DFT results

Q: What does HSE give for calcite-type gallium borate (space group R-3c, #167)?
A: The calculated band-gap energy is 6.24 eV.

Task: estimate the HSE result for RbSc5Te8 (space group C2/m, #12).
Answer: calculated band-gap energy 1.05 eV

Q: What does HSE give for LuMg2Cr3S8 (space group R-3m, #166)?
A: The calculated band-gap energy is 2.56 eV.

Q: What does HSE give for hexagonal antiperovskite Ba3SbN (space group P63/mmc, #194)?
A: The calculated band-gap energy is 1.48 eV.

In experiments on Mg0.75Hg0.25 (P63/mmc), the band gap is 0 eV (hP8 (Na3As), a metal, no gap).
Task: estimate the HSE result for ordered Mg0.75Hg0.25 (space group P63/mmc, #194).
Answer: calculated band-gap energy 0.00 eV

Q: What does GW (G0W0 from HSE06) give for Mg2SeS (space group R3m)?
A: The calculated band-gap energy is 4.93 eV.

Task: estimate the HSE result for Ca2SeBr2 (space group P-3m1, #164).
Answer: calculated band-gap energy 4.30 eV

Q: What does HSE give for Gd3AlO6 (space group Cmc21)?
A: The calculated band-gap energy is 5.81 eV.